Q: What does r2SCAN+rVV10 give for Rb3CrMn2P3 (C2/m)?
A: The heat of formation is -0.57 eV atom⁻¹.